Calculated properties

At the r2SCAN+rVV10 level, orthorhombic Tl₂TiO₃(101) surface (space group #62) shows an ionisation energy of 4.95 eV. According to r2SCAN, orthorhombic Gd₃GeO₅N(110) surface (space group #36) has an ionisation energy of 4.66 eV. At the r2SCAN level, orthorhombic Li₂ThTe₃(010) surface (space group #70) shows an ionisation energy of 5.20 eV. According to r2SCAN, the (210) surface of Mg4HgS5 (space group I-4) has an ionisation energy of 6.42 eV. At the r2SCAN level, monoclinic Ca₈As₂S₅(314̄) surface (space group #12) shows an ionisation energy of 3.35 eV. According to r2SCAN+rVV10, orthorhombic Be₂TeSe(110) surface (space group #26) has an ionisation energy of 5.77 eV. At the r2SCAN+rVV10 level, orthorhombic InGaAs₂(110) surface (space group #31) shows an ionisation energy of 5.12 eV. According to r2SCAN, tetragonal Li₂Ag₈Pb₅Mg₅S₂₀(120) surface (space group #82) has an ionisation energy of 5.46 eV. At the r2SCAN level, the (100) surface of KBaB6Se (space group C2221) shows an ionisation energy of 1.38 eV. At the r2SCAN level, orthorhombic CdIn₃GeN₅(011) surface (space group #20) shows an ionisation energy of 5.36 eV. At the r2SCAN level, trigonal BaNb₂O₆(101̄1) surface (space group #162) shows an ionisation energy of 7.21 eV. At the r2SCAN+rVV10 level, cubic Ra₂RuH₆(111) surface (space group #225) shows an ionisation energy of 2.62 eV. According to r2SCAN, the (010) surface of α-Sr2V2O7 (space group P-1) has an ionisation energy of 7.40 eV. According to r2SCAN, monoclinic Li₃BiZn₂O₆(111̄) surface (space group #12) has an ionisation energy of 6.47 eV. According to r2SCAN, trigonal Ni₆Cr₂O₉(21̄1̄2) surface (space group #162) has an ionisation energy of 4.62 eV. According to r2SCAN, orthorhombic K₂Li₃GaSe₄(001) surface (space group #72) has an ionisation energy of 3.47 eV.